Compound  Space group  Functional  Density [g/cc]  Formation energy ΔE_cp relative to the most competing phases [meV per atom]  Cohesive energy (E_coh) [eV/atom]
Ag3HgI3  C2/m, monoclinic  r²SCAN+rVV10  6.15  79  2.25